{"compound": "Cu(100)/CoSb3(110) interface", "method": "r²SCAN+rVV10", "shortest distance across [Å]": 2.32}